* the aqueous cleavage of the Si-O bond of SiF3-OSi(OH)F2 (a cluster model of SiO2) by H3PO4, 3 further explicit waters, etchant at 1 mol/L, associative path: r²SCAN-D4/SMD//B3LYP-D4 (remark: this method missed its lab check) second-intermediate free energy referenced to the free reactants (adduct, 25 °C) 2.9 kJ mol⁻¹, Gibbs free energy of the product complex relative to the separated reactants at 25 °C 11.7 kJ mol⁻¹
* N dangling bond (backed by two Si) with added H near the interface of Si3N4 on the polar faces of GaN, 5.4 Å into the amorphous Si3N4 from interface 1, the Ga face, (0001), of GaN against Si3N4: r2SCAN (remark: one site in one model; a lower structure may be missing; a form with H as a separate proton is probably lower; not checked against measurements) binding energy with respect to atomic H (positive = exothermic binding), q = 0 → 0 4.64 eV, H binding energy Eb (free-atom reference, EF at the GaN VBM, positive = bound) 3.83 eV
* Hf-doped α-Ga2O3 (R-3c) with 3.12% of the Ga sites substituted (1.3×10²¹ cm⁻³), periodic array of neutral dopants, at the undoped r2SCAN lattice, no spin-orbit coupling: HSE06 on r²SCAN geometries (remark: this method missed its lab check) c-axis optical effective mass of the undoped host at the same electron density in the rigid-band approximation 0.439 m_e, Drude effective mass transverse to the c axis of the dopant-free host with the same number of electrons in rigid bands 0.414 m_e
* the gas-phase silylation Ni(Me-amd)2 + SiH4 → Ni(Me-amd)(SiH3) + HMe-amd, HMe-amd: N,N'-dimethylacetamidine, Me-amd: N,N'-dimethylacetamidinate: r²SCAN-D4//ωB97X-D3(BJ) (remark: not checked against measurements; the saddle lies below the separated products) activation enthalpy at 298 K relative to the separated reactants on the triplet surface 71.2 kJ mol⁻¹
* zinc(II) selenide, F on the Se site, charge +1, F relaxed off the site, no free-carrier scattering, 1e20 defects/cm³: r²SCAN + T-matrix and Boltzmann transport (remark: this method missed its lab check on dopants that give free carriers; rough, as a distortion around the defect is nearly unstable) κL (300 K, defect mass perturbation only) 16.8 W m-1 K-1
* cleavage of the Si–O bond by H2O2 (O–O bond retained) in water for the SiF3-OSiH3 cluster model of SiO2, 3 further explicit waters, etchant at 1 mol/L, associative path: ωB97M-V/SMD//B3LYP-D4 (remark: this method missed its lab check) Gibbs free energy of activation ΔG‡ at 25 °C for the greatest climb from the reactants or any previously reached minimum 58.2 kJ mol⁻¹, common logarithm of the transition-state theory (TST) rate per bond per second in 1 molar etchant at 25 °C 2.6, base-10 logarithm of the second-order rate constant per bond in L/(mol·s) from the Eyring equation at 25 °C and infinite dilution 2.6
* C adatom on bare GaAs(110): r²SCAN+rVV10 minimum adatom–Ga distance at the TS of the lowest-barrier hop 1.85 Å, adatom height at the transition state of the easiest hop, relative to the clean surface's outermost atom -0.50 Å, net Bader charge at the saddle point of the lowest-energy hopping path -0.88 e, magnitude of the adatom's Hirshfeld spin moment at the transition state of the lowest-barrier hop 0.04 μB
* short-circuited Mo(110)/Pca2_1-Hf0.5Zr0.5O2(001)/Mo(110) heterostructure, 8 cation planes thick, ordered alloy, bcc Mo strained to fit the film, abrupt single-domain model, polarization counted from cubic fluorite, with W in place of the metal of the electrode's first plane at its top interface, polarized toward the top interface: PBEsol with a finer k-mesh on r²SCAN+rVV10 geometries (remark: the same calculation in HSE06 missed its lab check) conduction-band offset from the electrode Fermi level (P away from the interface) 1.33 eV, conduction-band offset from the electrode Fermi level (P toward the interface) 1.75 eV, p-type SBH (polarization away from the interface) 2.71 eV, hole injection barrier at the electrode to which the polarization points 2.30 eV
* Cl on O's site in amorphous InGaZnO4 (cooled at 3 K/ps), at an O site originally bonded to Ga at 1.87 Å, Zn at 2.06 Å, In at 2.12 Å: HSE06 (relaxed in HSE06) (remark: a learned potential made the glass; not checked against measurements; one site in one model) Fermi level, counted upwards from the conduction band minimum, at which the ion takes two electrons and parts into a neutral O vacancy and a distant ion (charge +1) 0.66 eV
* cubic calcium fluoride, vacancy-assisted diffusion of substitutional Sn on Ca sites, path: the lowest for long-range travel, charge 0: PBEsol (remark: a rival form or path lies close; not checked against measurements) migration volume (positive if pressure raises the barrier) 17.0 Å^3, dE_m/dε for in-plane biaxial strain, (001) plane (ε > 0 in tension, min. over orientations) -185 meV/%, highest slope of migration energy vs. tensile biaxial strain in the (001) plane among hop orientations -51 meV/%, minimum strain derivative of the migration barrier over orientations, uniaxial stress along [110] (tensile strain positive) -90 meV/%, (∂Em/∂ε)_max over orientations, uniaxial stress along [110], tension positive 64 meV/%
* 4H-silicon carbide, complex formed by the O interstitial and P on the C site, 4H polytype, charge 0, spin 1/2, on the quasi-cubic site of C, about C1 symmetry, nucleus: Si with 4 C at 1.88 to 1.90 Å, 2.69 Å from the atom with the most spin: r²SCAN on HSE06 geometries (remark: this charge is never the stable one; probably depends on the cell's size; sensitive to the k-mesh) spin-up minus spin-down electron count in the atom's Voronoi cell 0.051 electrons
* m-hafnia, complex formed by the H interstitial and Ca on the Hf site, net spin 1 μB at charge 0 and 0 μB at charge -1: DD-r²SCAN (remark: one charge is never the lowest (negative U); the host also self-traps holes; such values missed their lab check) E_abs for hole photoemission to the valence band from q = 0 (vertical) 2.70 eV